DFT results

H2O2/Ta(110), clean surface, coverage 0.81 per nm², reacted: split into 2 × OH (on Ta), 1 O-O bond opened by vdW-DF2 → length of the shortest adsorbate-to-surface O-Ta bond 2.26 Å